DFT results

| compound | symmetry | case | functional | remark | calculated smallest direct gap [eV] | experimental value |
|---|---|---|---|---|---|---|
| cubic Mg3P2 (magnesium phosphide) | Pn-3m | - | DFT-LDA | - | 1.132 | Mg3P2 (Ia-3): band gap 1.6 eV (approximate value) |
| rhombohedral GaScO3 | R-3 | - | GGA-PBE | - | 4.412 | - |
| monoclinic ordered Ge0.25Si0.75O2 | C2 | +2% (001) biaxial strain, out-of-plane dimension fixed | r²SCAN | - | 5.489 | - |
| SnSSe | - | sheet | r²SCAN | - | 0.988 | - |
| YF3 | R-3c | - | RPBE | doubtful | 7.245 | - |
| trigonal K2As2SnS6 | P-3 | keeping the Tl2As2SnS6 lattice | HSE | - | 2.144 | - |
| monoclinic ScY2AlO6 | Cm | - | r²SCAN | - | 4.346 | - |
| orthorhombic BaCaHf2O6 | Pmm2 | - | r2SCAN+rVV10 | - | 4.476 | - |